Computed values

PBEsol on HSE06 geometries gives antisite nitrogen on the aluminum sublattice in wurtzite aluminum nitride (P63mc) (charge -2, spin 1, about Cs symmetry, nucleus: Al with 4 N at 1.81 to 1.96 Å, 2.41 Å from the atom with the most spin) (remark: the isotropic part lacks core polarization) an isotropic component of the aluminum-27 hyperfine interaction of -0.47 MHz and a ²⁷Al dipolar hyperfine coupling b (A∥ = a_iso + 2b) of 1.69 MHz.
HSE06 gives a pair made of carbon substituting for oxygen and the hydrogen interstitial in α-alumina (charge 0, spin 1/2, about C1 symmetry, nucleus: Al with 5 O at 1.83 to 2.04 Å and 1 C at 2.08 Å, 2.08 Å from the atom with the most spin) (remark: the isotropic part lacks core polarization) an isotropic component of the aluminum-27 hyperfine interaction of 73.2 MHz and a ²⁷Al dipolar hyperfine coupling b (A∥ = a_iso + 2b) of 10.4 MHz.